Simulation summary

Q: What does r2SCAN meta-GGA give for Mg3Sc4Se8 (C2/m)?
A: The atomic volume is 21.6 Å3/atom.

Q: What does r2SCAN meta-GGA give for Y6Cu5Al (Cmmm)?
A: The atomic volume is 21.3 Å3/atom.

Task: estimate the r2SCAN meta-GGA result for Sr2Zn4Ga3Ge (P-4m2).
Answer: atomic volume 20.2 Å3/atom

Task: estimate the r2SCAN meta-GGA result for BaSrIn2 (Pmm2).
Answer: atomic volume 35.4 Å3/atom

Task: estimate the r2SCAN meta-GGA result for IrAuB (Fddd).
Answer: atomic volume 13.3 Å3/atom

Q: What does r2SCAN meta-GGA give for Rh3Zn2Ge2 (R-3m)?
A: The atomic volume is 14.7 Å3/atom.

Task: estimate the r2SCAN+rVV10 result for LaSbOSe2 (P4/nmm).
Answer: atomic volume 23.9 Å3/atom

Task: estimate the r2SCAN meta-GGA result for ZrZn2Ga3 (Cmmm).
Answer: atomic volume 16.2 Å3/atom